First-principles data

We ran r2SCAN meta-GGA on the (111) surface plane of TiO₂ [P4₂/mnm, #136] (rutile-type, 15.3 Å slab, stepped cut in a 5.46 × 10.69 Å cell at 102°, O atom 0.09 Å below the outermost atom) (remark: may depend on the slab's thickness; the clean faces are a reconstruction, which may need heat to form) and found that its q_Bader is -1.05 e and its shortest oxygen-titanium distance is 1.79 Å. When the reaction CH3OH* → CH3* + OH* on Mo(110) precovered with 1.8 CH2CHCHCH2 per nm² (1.12 nm² cell) is calculated with optB88-vdW//rev-vdW-DF2 (remark: the same calculation in rev-vdW-DF2 missed its lab check on clean surfaces' barriers; the layer has a lower arrangement that the search missed), the forward activation barrier from the adsorbed reactant is 0.94 eV, the reverse activation barrier from the separately adsorbed products is 2.80 eV and the transition-state energy relative to that on the clean surface, both referenced to the gas phase is 0.03 eV. When solute Hf atoms in Mo₂C [Pbcn, #60] (chemical potentials bounded by the elemental phases or spontaneous vacancy formation, competing compounds not considered) is calculated with optB86b-vdW on r²SCAN geometries (remark: the same calculation in r2SCAN missed its lab check), the Q (V_Mo mechanism, equilibrium, Mo-rich, from the most stable site) is 5.35 eV and the activation energy for Mo-vacancy-mediated diffusion at equilibrium under C-rich conditions, referenced to the most stable site is 5.07 eV. We ran DFT (PBEsol) on perovskite SrTiO3 with 3 Nd for Sr and 3 Al for Ti in 8 formula units (one quasi-random cell, stress-free, space group P1, pseudocubic axes a ≤ b ≤ c, single domain at 0 K and fixed strain) (remark: the same calculation in r2SCAN+rVV10 missed its lab check; the cell is polar, so this may be a frozen ferroelectric's response; omits the quantum motion that keeps real SrTiO3 non-polar) and found that its lowest principal static dielectric constant is 45.8, its second-largest principal static dielectric constant is 120 and its highest principal value of the static permittivity tensor is 152. We ran r²SCAN+rVV10 on a lone Co adatom on W-terminated WC(0001) with nothing else adsorbed (remark: this method missed its lab check on barriers) and found that its minimum activation energy for surface diffusion by hopping is 0.403 eV. We ran HSE06 on r²SCAN geometries on an O atom (bonded to 3 In; 3.53 Å from the defect) at interstitial H (charge -1; as H on metal; nearest metals Zn at 1.6 Å, In at 2.0 Å, In at 3.3 Å, In at 3.3 Å and Zn at 3.4 Å) in amorphous oxide with a metal composition of In:Ga:Zn = 5:1:6 (remark: such values missed their lab check; a learned potential made the glass; usually not the lowest form at this charge) and found that its ¹⁷O quadrupolar coupling constant C_Q is 5.62 MHz. When gaseous Pt(CH3)2(cod)Cl2 (cod: 1,5-cyclooctadiene) is calculated with ωB97X-D3(BJ) (remark: a species has a lower, rearranged form; a species has a lower isomer), the dipole moment is 8.25 D. We ran harmonic transition-state theory on rev-vdW-DF2 on the reaction SiH2OH* → SiHOH* + H* on Mo/Si-terminated tetragonal MoSi2(110) (remark: this method missed its lab check on barriers) and found that its log10(k1/s⁻¹), forward step, T = 200 °C is 5.5, its log10(k1/s⁻¹), forward step, T = 300 °C is 6.9, its log10(k1/s⁻¹), forward step, T = 400 °C is 7.9 and its 300 °C reverse rate constant per site at unit coverages, log10(k/s⁻¹) is 4.9. When the gas-phase dissociative ionization e⁻ + V(NtBu)H3 → V(NtBu)H2 + H⁺ + 2 e⁻ is calculated with PBE0-D3(BJ)//ωB97X-D3(BJ) (remark: not checked against measurements), the thermodynamic threshold energy at 0 K is 15.78 eV. We ran finite-field PBEsol on those unreacted O-H bonds that were held in place (1 per cell) around the step O-SiMe3* + WF6 → O-WF5* + SiMe3F (earlier: SiMe3(NMe2) binds at O-H and loses NMe2 as HNMe2) on SiO₂(101) (α-cristobalite, 4.9 single silanols/nm²) (in-plane cell area of 1.6 nm²) (remark: not checked against measurements; the product may have lower forms; each bond is taken as a local mode) and found that its total IR absorption intensity of these bonds' stretches in the step's product state (E-field along the surface normal) is 2 km/mol. When the reaction O-InMe2* + N2O → O-InMe(OMe)* + N2 (oxidant's insertion; following O-H* + InMe3 → O-InMe2* + CH4; the grafted In is bonded to one O and one OH of the surface) on hydroxylated bixbyite In₂O₃(111) bearing 3.4 bridging OH groups per nm² (in-plane supercell area of 1.78 nm²) is calculated with HSE06-D3(BJ)//r²SCAN+rVV10, the lowest unoccupied energy level of the product slab with respect to vacuum, without any gaseous by-product is -3.97 eV. We ran PBE0-D4//rev-vdW-DF2 on solid Pb(C4H10NS)2 (C4H10NS has SMILES CN(C)CC[S-]) (molecular crystal, space group P212121, 4 formula units per primitive cell, an ordered model of a disordered crystal) (remark: the same calculation in rev-vdW-DF2 missed its lab check on differences between like compounds) and found that its static-lattice sublimation energy is 121.8 kJ mol⁻¹, its Δ_subH at 298 K is 118.1 kJ mol⁻¹ and its D4 London dispersion contribution to the sublimation energy (no vibrations) is 113.6 kJ mol⁻¹.